Computed values

r2SCAN+D4 predicts that La6GaTe5 in P-3m1 (remark: the magnetic order is undecided) has a largest atomic moment of 0.25 μB, a magnetisation of 0.00 T, a size of the spin polarisation at Fermi level of 0.00 % and a lead of parallel spins over the best other order of -3 meV per magnetic atom. r²SCAN predicts that Cu2MnTi2Zn2 in I4/mmm has a shear modulus of 63 GPa and a Young's modulus of 165 GPa.